{"compound": "wakefieldite (yttrium orthovanadate)", "system": "yttrium diffusion via vacancies, ion charge: 3, path: the easiest", "method": "r2SCAN on a learned potential's paths", "migration barrier [eV]": 2.57}
{"compound": "wurtzite AlN", "space_group": "P63mc", "system": "Li on Al's site next to Li on Al's site", "method": "HSE06 hybrid DFT", "remark": "the host may rearrange around Li_Al–Li_Al(0); Li_Al–Li_Al can rearrange into a lower defect", "E_bind (Fermi energy at the valence band edge, positive = bound) [eV]": 0.06, "E_bind (neutral defects, positive = bound) [eV]": 1.01}
{"compound": "(201) monoclinic arsenic tritelluride surface", "system": "terminated by Te over Te and As", "method": "r2SCAN+rVV10", "displacement of surface tellurium atoms away from the middle of the slab [angstrom]": -0.02}
{"compound": "lanthanum yttrium oxide La3Y13O24", "space_group": "No. 5", "system": "(001)-oriented surface, terminated by La3YO6 over YO2, from the bulk band edges", "method": "HSE06 hybrid DFT", "EA [eV]": -0.4}
{"compound": "wurtzite GaN", "space_group": "P63mc", "system": "Be on Ga's site next to P on N's site", "method": "HSE06 hybrid DFT", "remark": "Be_Ga–P_N(+5) can rearrange into a lower defect; Be_Ga–P_N(+5) has rearranged away from the named sites; Be_Ga–P_N(+5) may not be converged; Be_Ga–P_N can rearrange into a lower defect", "defect magnetic moment μ in the q = +5 state [μ_B]": 0}
{"compound": "SrHgPb", "space_group": "P63mc", "system": "neutral Pb vacancy, Pb-rich", "method": "r2SCAN meta-GGA", "formation energy before geometry optimization [eV]": 1.40}
{"compound": "Ba3 O18 P4 V2", "space_group": "No. 2", "system": "substitutional tungsten on the vanadium site", "method": "r2SCAN with HSE06 band edges", "remark": "further charges may be stable", "no. of unpaired electrons for defect charge +1": 0.00, "no. of unpaired electrons for defect charge 0": 1}
{"compound": "high-temperature monoclinic bismuth(III) phosphate", "system": "oxygen vacancy defect, 4f (0.17, 0.58, 0.21), growth limit minimizing the defect's ΔHf", "method": "r2SCAN with HSE06 band edges", "remark": "further charges may be stable", "formation energy for EF in the middle of the band gap [eV]": 1.47}
{"compound": "(11-1) Na4P4O8N4H4·2H2O surface", "space_group": "No. 15", "system": "terminated by H (out of PONH3) over OH (out of NaO2NH2), H (out of NaO2H), O, NaO2 (out of NaO2H), NaONH (out of NaO2NH2), PH, Na, PONH2 (out of PONH3) and NaPO, from the bulk band edges", "method": "r2SCAN meta-GGA", "E_vac − E_VBM [eV]": 6.0}
{"compound": "thulium nickel indium germanide Tm4Ni2InGe4", "space_group": "No. 12", "system": "(010)-oriented surface, terminated by Tm4Ni2InGe4 over Tm4Ni2InGe4", "method": "r2SCAN meta-GGA", "average surface stress (fxx + fyy)/2 (positive in tension) [N/m]": 1.6}
{"compound": "melilite-type Ba2ZnGe2O7", "system": "substitutional lithium on the zinc site", "method": "DD-RSH-CAM", "(0/+) defect level above the top of the valence band [eV]": 2.15, "donor ionization energy (0/+) [eV]": 5.09, "acceptor ionization energy (−/0) [eV]": 2.50, "(−/0) defect level below the bottom of the conduction band [eV]": 4.74}
{"compound": "Sc2Zn3 intermetallic", "space_group": "No. 63", "system": "(010)-oriented surface, terminated by Sc over Zn", "method": "r2SCAN meta-GGA", "surface energy σ [J/m2]": 1.3}
{"compound": "monoclinic LaTaO4", "space_group": "P21/c", "system": "Co on Ta's site, in the growth that favours it most", "method": "r2SCAN with HSE06 band edges", "defect formation energy of the -3 charge state for EF at the valence band edge [eV]": 9.05, "defect formation energy of the -4 charge state for EF at the valence band edge [eV]": 13.93}
{"compound": "(001) Ag2 In2 S3 Se1 surface", "space_group": "No. 5", "system": "terminated by Ag over Se, from the bulk band edges", "method": "r2SCAN+rVV10", "E_vac − E_VBM [eV]": 5.7}
{"compound": "OsBr4 (osmium tetrabromide)", "space_group": "No. 61", "system": "(011)-oriented surface, terminated by Br over Br, OsBr3 and OsBr3", "method": "r2SCAN+rVV10", "surface energy σ [J/m2]": 0.2}
{"compound": "Ag1 Ca1 Sb1 Te3", "space_group": "No. 11", "system": "calcium antisite on the silver site, under the most favorable growth conditions for the defect", "method": "r2SCAN+rVV10 with HSE06 band edges", "remark": "further charges may be stable", "defect formation energy of the +1 charge state for EF at the valence band edge [eV]": 0.93, "defect formation energy of the -1 charge state for EF at the valence band edge [eV]": 3.47}
{"compound": "(111) Heusler ScNi2Al surface", "system": "terminated by Ni over Al", "method": "r2SCAN meta-GGA", "vacuum work function [eV]": 4.4}
{"compound": "O1 P1 Y1 Zn1", "space_group": "No. 166", "system": "substitutional holmium on the yttrium site", "method": "r2SCAN with HSE06 band edges", "number of unpaired non-4f electrons (q = 0)": 0.00, "number of unpaired non-4f electrons (q = -1)": 1}
{"compound": "Mg3As2 (magnesium arsenide)", "space_group": "No. 206", "system": "substitutional aluminum on the magnesium site", "method": "r2SCAN with HSE06 band edges", "(0/+) defect level above the top of the valence band [eV]": 2.02, "donor ionization energy (0/+) [eV]": 0.03}
{"compound": "Ca1 Se1 Sr1 Te1", "space_group": "No. 160", "system": "substitutional lanthanum on the calcium site", "method": "r2SCAN+rVV10 with HSE06 band edges", "(0/+) defect level above the top of the valence band [eV]": 2.37, "donor ionization energy (0/+) [eV]": 0.04}
{"compound": "strontium calcium oxide Sr3CaO4", "space_group": "No. 65", "system": "substitutional lithium on the calcium site", "method": "r2SCAN with HSE06 band edges", "acceptor ionization energy (−/0) [eV]": 0.92, "(−/0) defect level below the bottom of the conduction band [eV]": 3.89}
{"compound": "β-gallium(III) oxide", "system": "migration of the Cl_O–Vac_O pair, +3 charge state", "method": "RPA+ on HSE06's orbitals", "remark": "The guest and the vacancy have formal charges of one sign, so they may repel, and be kept together only by the definition; this method missed its lab check", "migration barrier along [0 1 0] [eV]": 1.95}
{"compound": "(001) Bi1 K1 P2 S6 surface", "space_group": "No. 4", "system": "terminated by a half-occupied layer of K over S", "method": "r2SCAN meta-GGA", "average surface stress (fxx + fyy)/2 (positive in tension) [N/m]": 0.1}
{"compound": "Ag2GeTe2Se", "space_group": "Cmc21", "system": "(100) surface, ending in Te over Ag, from the bulk band edges", "method": "HSE06 hybrid DFT", "EA [eV]": 4.7}
{"compound": "barium silver gold oxide Ba4AgAuO6", "space_group": "No. 63", "system": "substitutional strontium on the silver site", "method": "HSE06 hybrid DFT", "remark": "further charges may be stable", "(−/+) defect level above the top of the valence band [eV]": 2.08, "(−/+) defect level below the bottom of the conduction band [eV]": 0.98}
{"compound": "calcium lanthanum oxide CaLa2O4", "space_group": "No. 62", "method": "r2SCAN meta-GGA", "energy above the convex hull [meV/atom]": 131, "cohesive energy per atom [eV atom⁻¹]": 6.46, "ρ_calc [g/cc]": 5.71}
{"compound": "γ-Ca2SiO4", "space_group": "Pnma", "method": "r2SCAN meta-GGA", "heat of formation [eV atom⁻¹]": -3.3, "experiment": "formation enthalpy = -539 kcal/mol (γ, single crystal, 298 K)"}
{"compound": "C14H16CuN2O6", "space_group": "No. 14", "method": "r2SCAN+rVV10", "χ (monolayer) [eV]": 3.05, "single-layer thickness (outermost atoms, center to center) [angstrom]": 6.95, "bulk interlayer spacing [angstrom]": 5.77, "shortest interlayer contact [angstrom]": 1.82}
{"compound": "lanthanum nickel germanide LaNi2Ge2", "space_group": "No. 139", "system": "(001)-oriented surface, terminated by a half-occupied layer of La over Ge", "method": "r2SCAN meta-GGA", "displacement of surface lanthanum atoms away from the middle of the slab [angstrom]": -0.35}
{"compound": "Hf2MoO6", "space_group": "P-1", "system": "(010) surface, ending in Hf over O, from the bulk band edges", "method": "HSE06 hybrid DFT", "E_vac − E_VBM [eV]": 6.3}
{"compound": "(221) cubic perovskite SRO surface", "system": "terminated by a half-occupied layer of RuO2 over SrO", "method": "r2SCAN meta-GGA", "displacement of surface ruthenium atoms away from the middle of the slab [angstrom]": -0.48, "displacement of surface oxygen atoms away from the middle of the slab [angstrom]": -0.37}
{"compound": "Hf2NbSi2", "space_group": "P4/mbm", "system": "(110) surface, ending in half a plane of Si over Hf", "method": "r2SCAN meta-GGA", "vacuum work function [eV]": 4.3}